Q: What does r2SCAN give for orthorhombic C1 Sc1 Sn2 Y3 (space group Immm, No. 71)?
A: The interband imaginary permittivity ε″ at 3 eV is 9.1 and the interband imaginary permittivity ε″ at 5 eV is 6.8.

Task: estimate the HSE06 result for hexagonal Sc2 Se1 (space group P6_3/mmc, No. 194).
Answer: size of the largest magnetic moment inside any scandium atomic sphere 0.33 μB

Q: What does r²SCAN + spin-orbit coupling give for triclinic Cs1 Se3 Si1 Tl1 (space group P-1, No. 2)?
A: The spin splitting ΔEVB is 0.00 meV, the α (VB spin splitting) is 0.00 eV Å, the magnitude of the conduction-band spin splitting is 0.00 meV and the linear spin-splitting coefficient of the conduction band is 0.00 eV Å.

Q: What does r2SCAN give for tetragonal Mn5 Mo1 V4 (space group P4/mmm, No. 123)?
A: The absorption cross section per unit volume of a small sphere in water from 400 to 700 nm is 9.7 μm²/μm³ and the absorption cross section per unit volume of a small sphere in water from 700 to 1350 nm is 5.7 μm²/μm³.

Q: What does r2SCAN give for monoclinic Al3 La2 Mg1 Pt2 (space group Cm, No. 8)?
A: The calculated fundamental gap including spin–orbit effects is 0.00 eV.

Q: What does HSE06 give for monoclinic Ba2 Bi1 S6 U1 (space group C2/m, No. 12)?
A: The calculated bandgap is 2.2 eV.

Q: What does r2SCAN give for Y4InAlO (space group Cmcm)?
A: The elastic constant C11 is 157 GPa, the elastic constant C12 is 37.1 GPa, the elastic constant C13 is 34.3 GPa, the elastic constant C22 is 110 GPa, the elastic constant C23 is 36.6 GPa and the elastic constant C33 is 157 GPa.

Q: What does r2SCAN give for HfNbZn4 (space group F-43m)?
A: The elastic constant C11 is 248 GPa, the elastic constant C12 is 79.8 GPa and the elastic constant C44 is 76.7 GPa.

Task: estimate the r2SCAN result for tetragonal Ca1 Ir4 Si2 (space group P4_2/mnm, No. 136).
Answer: Ca 3d partial density of states at the Fermi level per eV per Ca atom 0.11, Ir 5d partial density of states at the Fermi level per eV per Ir atom 0.74 and Si 3p partial density of states at the Fermi level per eV per Si atom 0.14

Q: What does r²SCAN+U give for trigonal Ir1 Mn1 O6 Pt1 (space group P-31c, No. 163)?
A: The mean atoms-in-molecules (AIM) basin volume for Mn is 9.2 Å^3, the mean atoms-in-molecules (AIM) basin volume for Pt is 12.1 Å^3, the mean atoms-in-molecules (AIM) basin volume for Ir is 11.0 Å^3 and the mean atoms-in-molecules (AIM) basin volume for O is 11.2 Å^3.

Q: What does r²SCAN+rVV10 give for orthorhombic As1 Hg1 Na1 (space group Fddd, No. 70)?
A: The electron effective mass for density of states calculations is 0.36 m0, the effective density of states in the conduction band at 300 K is 5.3e+18 cm⁻³, the CB1–CB2 separation is 0.18 eV, the mh* is 0.70 m0, the mh* (DOS) is 1.1 m0 and the VB effective density of states at 300 K is 2.9e+19 cm⁻³.

Q: What does r2SCAN give for monoclinic Mg3 Rh1 Y1 (space group P2_1/m, No. 11)?
A: The electronic density of states at the Fermi level N(EF) is 0.43 per eV per atom.